First-principles data

At the r2SCAN+D3(BJ) level, NbPt2SSe5 in Cm shows an average Nb-site bond length (6 nearest neighbors) of 2.571 Å.

At the rev-vdW-DF2 level, Mo2NbTe6 in C2/m shows an average Nb-site bond length (6 nearest neighbors) of 2.782 Å.

According to r2SCAN+D3(BJ), NbSeS in Pm has an average Nb-site bond length (6 nearest neighbors) of 2.533 Å.

At the DFT-r2SCAN level, Sr2LuNbO6 in C2/m shows an average Nb-site bond length (6 nearest neighbors) of 1.994 Å.